First-principles data

| compound | space group | case | theory | total energy per atom referenced to zero strain [meV per atom] | uniaxial stress σ (positive in tension) [GPa] |
|---|---|---|---|---|---|
| monoclinic In4NSbPAs | Cm, #8 | uniaxial [010] strain of -0.75% | HSE06 | 0.383 | -0.608 |